Computed values

At the r2SCAN level, NaCr2S4 [P2/m] shows a B0 of 45 GPa.